When the protolytic elimination of HCl from BCl3 + N2H4 to form BCl2NHNH2 in the gas phase is calculated with r2SCAN-D4//ωB97X-D3(BJ), the enthalpy change from reactants to products at 298 K is -61.6 kJ/mol.
When *AlCl3F → *AlCl2F + *Cl on Al3Ta(110) (Al-terminated) is calculated with optB88-vdW//rev-vdW-DF2 (remark: this method puts whole depositions too far uphill), the energy change of the surface reaction, each species adsorbed on its own is -0.12 eV.
We ran PBEsol on r2SCAN geometries on Cu_i in amorphous Ru50Ta50 (seeded in the largest open-volume sites and relaxed, site-averaged) (remark: the same calculation in r2SCAN missed its lab check; a learned potential made the glass; single hops understate the barrier to diffusion) and found that its minimum single-hop barrier is 1.15 eV.
We ran DD-PBE0 on HSE06 geometries on a N interstitial defect in alpha-aluminium oxide (No. 167) (charge +1, spin 1, about C1 symmetry, nucleus: O with 4 Al at 1.89 to 1.99 Å, 2.47 Å from the atom with the most spin) (remark: a lower, rearranged state exists; the ground state is unsure) and found that its ¹⁷O Fermi contact term is -10.3 MHz, its electron–nuclear dipolar coupling constant T for ¹⁷O (A∥ = A_iso + 2T) is -3.27 MHz, its ¹⁷O nuclear quadrupole coupling e²Qq/h is 2.54 MHz and its Voronoi atomic spin population ρ is 0.035 electrons.
When an In atom (bonded to 6 O; 2.12 Å from the defect) at an O vacancy (charge +2; the missing O was bonded to 1 In and 2 Ga; nearest metals In at 2.1 Å, Ga at 2.3 Å, Ga at 2.5 Å, Ga at 2.6 Å and Ga at 3.5 Å) in amorphous In-Ga-Zn oxide (In:Ga:Zn = 2:3:1) is calculated with r2SCAN meta-GGA (remark: not checked against measurements; a learned potential made the glass; without the cell's charged background, about 0.2 eV higher per unit of positive charge; with the core hole its sign may differ), the In 1s BE shift (initial state only) vs. mean In BE of the defect-free film is 0.35 eV and the In 1s binding energy shift without final-state effects, relative to the same atom in the absence of the defect is 0.07 eV.
When gaseous Co(SiCl3)(CO)3 (name: tricarbonyl(trichlorosilyl)cobalt) is calculated with ωB97M-V//ωB97X-D3(BJ), the ΔE_relax (cation, neutral geometry → cation geometry) is -0.84 eV and the energy of the optimised anion relative to the vertically formed anion is -1.72 eV.
We ran r2SCAN+rVV10 on a 3-atom Co cluster on the bare TiC(100) surface (lowest-energy flat-lying configuration) and found that its shortest Co-Co distance in the cluster is 2.26 Å, its shortest distance to a surface C atom is 1.82 Å, its cluster charge by Bader (QTAIM) partitioning is 0.41 e, its total Hirshfeld spin moment of the cluster is 6.2 μ_B and its adhesion energy from a single-point free-cluster reference at the supported geometry (positive if bound) is 6.95 eV.
We ran optB88-vdW//rev-vdW-DF2 on cyclo[CH2CH2CHCHCH] adsorbed on Al-terminated RuAl(100) (remark: the same calculation in rev-vdW-DF2 missed its lab check) and found that its E_form using CH4 gas and H2 gas as references is 4.12 eV.
We ran LAK on r2SCAN geometries on an In atom (neighbours O at 2.11, 2.12, 2.13, 2.19, 2.24 and 2.31 Å; nearest metal Ga at 3.01 Å; 2.66 Å from the defect) at interstitial H (charge 0; as H on metal; nearest metals Zn at 1.7 Å, In at 2.6 Å, In at 2.7 Å, Zn at 3.0 Å and Ga at 3.0 Å) in amorphous oxide with a metal composition of In:Ga:Zn = 3:1:2 (remark: a learned potential made the glass; the structure isn't a minimum in HSE06; this form is never the stable one in HSE06) and found that its atomic s spin population ρs in the PAW sphere is -0.002 electrons, its p spin population ρp inside the atom's PAW sphere is -0.003 electrons and its atomic d spin population ρd within the PAW radius is -0.001 electrons.
When an O atom (neighbours Zn at 2.16 Å (which has 4 O), Zn at 2.27 Å (4 O), In at 2.30 Å (5 O), In at 2.35 Å (6 O), In at 2.40 Å (6 O)) in amorphous indium-zinc oxide (1:1 In:Zn) (quenched structure 4, no defects, broadening of 1 eV, energy axis shifted so the ZnO peak matches experiment) is calculated with r2SCAN with a full core hole (remark: such values missed their lab check; a learned potential made the glass), the O K-edge onset energy (σ = 0.25 Mb) is 531.15 eV, the center of gravity of the O K-edge absorption from 528 to 548 eV is 537.48 eV, the E_peak (O K-edge XAS, peak 1 of 2) is 532.7 eV and the hν at the 2nd of 2 O K-edge absorption maxima is 536.8 eV.
When the reaction O-SiHCl2* + H2O → O-SiHCl(OH)* + HCl (co-reactant's ligand exchange; following O-H* + SiHCl3 → O-SiHCl2* + HCl; the grafted Si is bonded to one O of the surface) on amorphous SiO2 with 4.1 OH per nm² (1.45 nm² cell) is calculated with transition-state theory on ωB97M-V//r2SCAN+rVV10 with a CCSD(T) cluster correction (remark: r2SCAN+rVV10 missed its lab check on barriers; one patch of a glass that a learned potential made), the base-10 logarithm of the per-site rate (s⁻¹, per free site) of barrier crossing from the gas at 1 Torr and 100 °C is -1.9, the base-10 logarithm of the per-site rate (s⁻¹, per free site) of barrier crossing from the gas at 1 Torr and 200 °C is -1.3, the base-10 logarithm of the per-site rate (s⁻¹, per free site) of barrier crossing from the gas at 1 Torr and 300 °C is -0.9, the base-10 logarithm of the per-site rate (s⁻¹, per free site) of barrier crossing from the gas at 1 Torr and 400 °C is -0.6, the log10 k (s⁻¹) for barrier crossing from the adsorbed state, 100 °C is 2.2 and the log10 k (s⁻¹) for barrier crossing from the adsorbed state, 200 °C is 4.1.
We ran r2SCAN on r2SCAN+rVV10 geometries on a free-standing (001) film of 6 cation layers cut from polar orthorhombic (Pca21) ZrO2 (polar axis c, with 1 NH3 taken up on each face per 27 Å² cell, faces named by its polarization as cut) (remark: not checked against measurements; the film left that phase as it relaxed, and what it became depends on the search; rough, as the bare film leaves this phase) and found that its ΔE per adsorbed NH3 with respect to the clean film (negative when adsorption is favored) is -1.175 eV.
We ran transition-state theory on optB88-vdW//r2SCAN+rVV10 on the reaction [C4H9S]* + Hf(NMe2)4 → NMe2* + [C4H9S]Hf(NMe2)3 (Hf(NMe2)4 = tetrakis(dimethylamido)hafnium) at a full inhibitor layer of butanethiol (bound by BuSH → C4H9S* + ½ H2; 5.6 per nm²) on bare Cu(110) slab (supercell area 1.08 nm², p_gas = 10 Pa) (remark: not checked against measurements; a structure isn't fully relaxed; a surface atom is drawn up, over an unknown barrier; an inhibitor lifts off the surface, over an unknown barrier; from a constrained structure, not a true saddle; includes a rearrangement of the surface; the final products' energy is unknown; the top may be a constrained point on the way into the layer; with estimated vibrations) and found that its log10 of the net rate per site in s⁻¹ at 150 °C, ignoring competing reactions is -25.2, its log10 of the net rate per site in s⁻¹ at 250 °C, ignoring competing reactions is -21.4 and its log10 of the net rate per site in s⁻¹ at 350 °C, ignoring competing reactions is -18.8.
We ran B2GP-PLYP-D3(BJ)//ωB97X-D3(BJ) on gaseous (CF3)2C=CH2 (name: hexafluoroisobutene) (remark: not checked against measurements) and found that its anion vertical detachment energy is 0.90 eV.
When a Ga atom (bonded to 6 O; 2.80 Å from the defect) at interstitial H (charge -1; as a hydroxyl; nearest metals Ga at 2.4 Å, Ga at 2.4 Å, Ga at 2.4 Å, Ga at 2.5 Å and Ga at 2.8 Å) in amorphous oxide with a metal composition of In:Ga:Zn = 1:4:1 is calculated with r2SCAN meta-GGA (remark: such values missed their lab check; a learned potential made the glass; it may ionize in a larger cell; metals trap two of the electrons, and in HSE06 such forms are almost never as stable as charge +1), the ⁷¹Ga C_Q is -14.6 MHz and the quadrupole asymmetry parameter η is 0.49.
We ran r2SCAN+rVV10 on a wurtzite-phase AlN(0001) layer between two rhodium (110) contacts held at the same potential (8 cation layers thick, fcc Rh strained to match the film, abrupt interfaces, single domain, layers numbered along the polarization direction) (remark: not checked against measurements) and found that its average cation charge from Bader analysis in cation layer 7 is 2.40 e and its average cation charge from Bader analysis in cation layer 8 is 2.30 e.
We ran r2SCAN meta-GGA on a N interstitial defect in fcc aluminium (ground-state configuration along the migration path) (remark: the same calculation in PBEsol missed its lab check) and found that its V_rel is 11.6 Å^3.
We ran ωB97M-V/SMD//B3LYP-D4 with no outer waters on Ru(C2H7NO)(H2O)4³⁺ (aq) (octahedral, doublet, ligand bound by 1 alcohol OH and 1 amine N, protonated at coordinated alcohol O; ligand, in any protonation state: ethanolamine) and found that its Ru IAO atomic charge is 1.39 e, its intrinsic atomic orbital charge on the ethanolamine ligand is 0.64 e, its average intrinsic atomic orbital (IAO) charge per coordinated water molecule is 0.24 e, its maximum hydrogen IAO charge is 0.458 e and its spin population ρs(Ru) is 0.94.
When interstitial H in amorphous In2O3 (180-atom sample no. 3, Fermi level at the conduction band minimum, against ½H2) is calculated with DD-PBE0 (remark: a learned potential made the glass; not checked against measurements), the min. E_f over sites (charge state +1) is -1.48 eV and the formation energy E_f at the most favorable site for charge -1, with the -1 state restricted to the hydride is 1.00 eV.
We ran optB88-vdW//rev-vdW-DF2 on the decomposition of adsorbed Ta(NH2)I4 to adsorbed Ta(NH)I4 and adsorbed H on the nitrogen-terminated (10-11) face of ε-TaN (remark: the same calculation in rev-vdW-DF2 missed its lab check; the barrier may be far too high, as the path may not begin at the reactant's lowest pose) and found that its transition-state energy relative to the adsorbed reactant is 1.10 eV.
We ran harmonic transition-state theory on r2SCAN+rVV10//rev-vdW-DF2 on CF2O* → CFO* + F* on Ir(211) (remark: the same calculation in rev-vdW-DF2 missed its lab check on barriers) and found that its log10(kf/s⁻¹) at 200 °C is 10.0, its log10(kf/s⁻¹) at 300 °C is 10.5, its log10(kf/s⁻¹) at 400 °C is 10.8, its base-10 logarithm of the per-site reverse rate constant in s⁻¹ at 300 °C and unit coverages is -0.9 and its log10 of the reaction probability per gas-surface collision at 300 °C is 0.0.
We ran RPBE//r2SCAN+rVV10 on hydroxylated anatase TiO2(001) (4.7 nm⁻² terminal OH) with 6.2 nm⁻² adsorbed HF (periodic surface cell, 1.28 nm² in area) (remark: a rebuilt layer, which a real surface needn't reach) and found that its vacuum-level shift ΔE_vac from the unmodified surface, with the slab-interior potential as reference is -0.43 eV.
We ran HSE06//r2SCAN+rVV10 on 4H-SiC(0001), with one H on each top Si atom, after adsorbing 3.1 HF per nm² (periodic surface cell, 0.98 nm² in area) (remark: a rebuilt layer, which a real surface needn't reach; on the hexagonally stacked one of this polytype's two terraces; r2SCAN+rVV10 missed its lab check on level shifts) and found that its valence-band maximum (VBM) of the upper half-slab on the absolute vacuum scale is -6.60 eV and its LUMO energy of the top half of the slab with respect to the vacuum level is -3.32 eV.
We ran DFT (PBEsol) on a coherent rutile TiO2/GeO2 multilayer with periodic (110) stacking (1 and 3 cation planes in turn, stress-free, space group Pmm2, the ideal rutile cell's axes a ≤ b) (remark: the same calculation in PBEsol on the r2SCAN+rVV10 structure missed its lab check) and found that its clamped-ion permittivity ε∞,a is 4.99, its high-frequency dielectric constant along b is 4.99 and its ε∞ along c is 5.68.
When the gas-phase reaction Ga(acac) + H2O → Ga(OH) + Hacac (acac: acetylacetonato) is calculated with transition-state theory on PBE0-D3(BJ)//ωB97M-V (remark: not checked against measurements; the saddle lies below the separated products; the barrier from the reactants' complex may be much higher), the log10 of the reaction frequency per molecule (s⁻¹) in 100 Pa of co-reactant at 200 °C is 1.7, the log10 of the reaction frequency per molecule (s⁻¹) in 100 Pa of co-reactant at 300 °C is 1.9 and the log10 of the reaction frequency per molecule (s⁻¹) in 100 Pa of co-reactant at 400 °C is 2.0.
When an O atom (bonded to 2 In and 2 Zn at 1.91 to 2.16 Å) in amorphous oxide with a metal composition of In:Ga:Zn = 4:2:3 (quenched, defect-free, sample ID 4) is calculated with HSE06 on r2SCAN geometries (remark: such values missed their lab check; a learned potential made the glass), the nuclear quadrupole coupling constant C_Q of ¹⁷O is -1.60 MHz.
We ran HSE06-D3(BJ)//r2SCAN+rVV10 on the etch step F2(g) → F (on a further Ge) + F (on its neighbour Ge and a further Ge), with the surface's Ge-Ge parted (the first reaction of F2 near the Si-Ge back bond of (*Ge)(*Si)SiF2; once the site has reacted with 1 F2) on Si0.5Ge0.5(100)-2×1 capped with one F per dimer atom (one Si at the site starts with bonds of 1.59 and 1.59 Å to F, 2.34 Å to another Si and 2.38 Å to Ge, simulation cell of 1.22 nm²) (remark: r2SCAN+rVV10 missed its lab check on barriers; another bond may react more easily; one random arrangement of the alloy; the saddle may be that of another motion) and found that its reaction barrier with respect to the adsorbed reactant is 0.07 eV, its transition state energy with respect to the separated reactants is 0.04 eV, its barrier height for the reverse reaction is 4.38 eV and its highest overall barrier between any state and a later state on the energy profile is 0.07 eV.
We ran transition-state theory with Eckart tunneling on PBE0-D3(BJ)//ωB97X-D3(BJ) on the gas-phase silylation reaction AlH(CH3)2 + SiHCl3 → AlH(SiCl3)(CH3) + CH4 (remark: not checked against measurements) and found that its decadic logarithm of the reaction rate constant in cm³ per molecule per second at 100 °C in the high-pressure limit is -27.4, its decadic logarithm of the reaction rate constant in cm³ per molecule per second at 200 °C in the high-pressure limit is -24.8, its decadic logarithm of the reaction rate constant in cm³ per molecule per second at 300 °C in the high-pressure limit is -23.0 and its decadic logarithm of the reaction rate constant in cm³ per molecule per second at 400 °C in the high-pressure limit is -21.7.
We ran B3LYP-D4/C-PCM on the aqueous cleavage of the Si-N bond of SiCl(OH)2-NHSiH3 (a cluster model of nitride with leftover Cl) by H3PO4 (3 additional explicit H₂O, etchant at 1 mol L⁻¹, associative reaction path) (remark: this method missed its lab check; ωB97M-V's Si-N barriers are far below those from measured etch rates) and found that its Gibbs free energy increase at 25 °C between the two points that define the ωB97M-V barrier is 47.3 kJ/mol.
When t-phase HfO2 (P42/nmc) with 18.8% Fe (cation-site basis) and 4.69% compensating O vacancies (O-site basis) (relaxed lattice parameters and positions (zero stress), one Hf26Fe6O61 SQS, no configurational averaging) is calculated with r2SCAN+rVV10 (remark: this method missed its lab check; the tetragonal cell is distorted, and is tetragonal only on average), the mean static k value at fixed strain is 29.0, the minimum principal value of the static relative permittivity tensor at fixed strain is 22.4, the median principal value of the static relative permittivity tensor, constant strain is 29.3 and the highest principal component of the static clamped-strain permittivity is 35.3.
We ran scalar-relativistic ωB97M-V on an isolated pair of neutral Sc and Ga atoms (lowest electronic state found, classical scattering by the repulsive part of the potential, by centre-of-mass energy) (remark: not checked against measurements) and found that its MTCS at 100 eV is 3.66 Å², its MTCS at 300 eV is 2.13 Å², its MTCS at 1000 eV is 1.07 Å² and its MTCS at 3000 eV is 0.545 Å².
We ran optB88-vdW//rev-vdW-DF2 on the dissociation of adsorbed SiHCH3 into adsorbed SiCH3 and H on the Ni/Si-terminated NiSi(111) surface (remark: the same calculation in rev-vdW-DF2 missed its lab check; the surface itself rearranges; the saddle is mainly another motion than the bond's breaking) and found that its transition-state energy relative to the adsorbed reactant is 0.47 eV.